Calculated properties

| Crystal | Space group | System | experimental value | Method | Remark | Result |
|---|---|---|---|---|---|---|
| monoclinic PdSnAs<sub>2</sub> | C2/m, #12 | - | - | DFT-HSE06 | - | theoretical VBM–CBM gap 0.00 eV |
| tetragonal CaSO<sub>4</sub> | I4<sub>1</sub>/a, #88 | - | CaSO4 (P6222): refractive index 1.548 (at 589 nm, along c, uniaxial form); CaSO4 (γ-anhydrite (soluble anhydrite, hexagonal), P6222): refractive index 1.5 (at 589 nm, in the basal plane, varies with preparation method and temperature) | r²SCAN shifted to the HSE06 gap | - | real part of the refractive index at 589 nm with the electric field perpendicular to c 1.69; index of refraction for c-polarized light (589 nm) 1.67 |
| rhombohedral SnNb<sub>3</sub>(PO<sub>4</sub>)<sub>6</sub> | R3, #146 | - | - | DFT-r2SCAN | - | ab-plane effective electron mass 3.9 m_e; electron effective mass along [001] 4.4 m_e |
| monoclinic Ca<sub>4</sub>PtAg<sub>3</sub> | Pm, #6 | - | - | DFT-r2SCAN | - | Ag–Ag nearest-neighbor distance 2.80 Å; NN Pt–Ag separation 2.85 Å; NN Ca–Pt separation 3.02 Å; NN Ca–Ag separation 3.04 Å |
| orthorhombic Hf<sub>3</sub>Ga<sub>4</sub> | Cmcm, #63 | - | - | DFT-r2SCAN | - | CIELAB lightness L* 76; a* -1; b* (CIELAB color) 6; C* value in CIELAB color space 6 |
| LuPdZn | P-62m | - | - | DFT-r2SCAN | - | mean net atomic charge of Lu from Bader analysis 1.64 e; mean net atomic charge of Pd from Bader analysis -1.46 e; mean net atomic charge of Zn from Bader analysis -0.18 e |
| rhombohedral Ti<sub>4</sub>Pd<sub>2</sub>Zn | R-3m, #166 | - | - | DFT-r2SCAN | - | net magnetization 0.00 μB/atom |
| monoclinic Ag<sub>2</sub>ZrSe<sub>2</sub>S | C2/m, #12 | - | - | DFT-r2SCAN | elastically unstable | 44 component of the elastic stiffness tensor in Voigt notation 2.8 GPa; 55 component of the elastic stiffness tensor in Voigt notation 26.1 GPa; 66 component of the elastic stiffness tensor in Voigt notation 1.7 GPa; 15 component of the elastic stiffness tensor in Voigt notation 12.5 GPa; 25 component of the elastic stiffness tensor in Voigt notation 10.5 GPa; 35 component of the elastic stiffness tensor in Voigt notation 15.4 GPa |
| Fr6Po2O | P-3m1 | - | - | r²SCAN+rVV10 | - | cell volume per atom 45.6 Å³/atom |
| MnRuGe | P-62m | - | - | DFT-r2SCAN | - | mean net atomic charge of Mn from Bader analysis 0.82 e; mean net atomic charge of Ru from Bader analysis -0.57 e; mean net atomic charge of Ge from Bader analysis -0.24 e |
| monoclinic CaErAgTe<sub>3</sub> | P2<sub>1</sub>/m, #11 | - | - | r²SCAN+rVV10 | 4f levels left out | theoretical smallest valence-to-conduction band separation at the same k-point 0.92 eV; theoretical E<sub>g</sub> (with SOC) 0.66 eV; theoretical smallest direct gap including spin–orbit coupling (SOC) 0.81 eV |
| Sc6MoO12 | R-3 | - | - | DFT-r2SCAN | - | B<sub>0</sub> 179 GPa |
| orthorhombic Ba<sub>2</sub>MgPd<sub>2</sub>Al | Ibam, #72 | - | - | r²SCAN+rVV10 | - | real part of the relative permittivity at 633 nm -8.3; imaginary relative permittivity (2nk) at 633 nm 12 |
| S2Cl2 | Fdd2 | - | - | DFT-HSE06 | - | theoretical VBM–CBM gap 3.77 eV |
| rhombohedral Rb<sub>4</sub>SnBr<sub>6</sub> | R-3c, #167 | - | - | DFT-HSE06 | - | theoretical VBM–CBM gap 4.10 eV |
| orthorhombic Sr<sub>2</sub>GaSn<sub>6</sub> | Amm2, #38 | 119Sn Mössbauer spectrum | - | DFT-r2SCAN | - | average isomer shift relative to CaSnO<sub>3</sub> or SnO<sub>2</sub> 2.33 mm/s |